| crystal | symmetry | system | functional | remark | total magnetization of the cell [μ_B] | highest spin moment of any atom [μ_B] |
|---|---|---|---|---|---|---|
| Rb2PdH6 | Fm-3m | Ba substituting for Rb, 1 in 8 | DFT (PBEsol) | doubtful | 0.090 | 0.004 |